First-principles data

Compound, Symmetry, Theory, Mean density of states in a window of roughly ±0.2 eV centred on E_F [states/eV per atom]
CaZr4N5, I4/m, MS0, 0.250